DFT results

compound, symmetry, functional, result
HgCo2Gd2, "Cmmm, no. 65", r2SCAN, site-projected magnetic moment of Gd 7.26 μB; site-projected magnetic moment of Co -1.56 μB; site-projected magnetic moment of Hg 0.03 μB
CoFe2B2, "P4/mbm, no. 127", r2SCAN, site-projected magnetic moment of Fe 2.36 μB; site-projected magnetic moment of Co 1.71 μB; site-projected magnetic moment of B -0.06 μB
PuInPbBr6, "P-31c, no. 163", r²SCAN+rVV10, site-projected magnetic moment of Pu 4.81 μB
Yb2MnSe4, Fd-3m, r²SCAN+rVV10, site-projected magnetic moment of Mn 4.22 μB
MnH6S4O16, "P2_1/c, no. 14", r²SCAN+U+rVV10, site-projected magnetic moment of Mn 4.26 μB
Rh6NiFe5, "Cmmm, no. 65", r2SCAN, site-projected magnetic moment of Ni 1.02 μB
AlPtO4, "I4_1md, no. 109", r2SCAN, site-projected magnetic moment of Pt 0.28 μB
SrCoPuO5, C2/c, r²SCAN+U, site-projected magnetic moment of Co 2.42 μB; site-projected magnetic moment of Pu 2.13 μB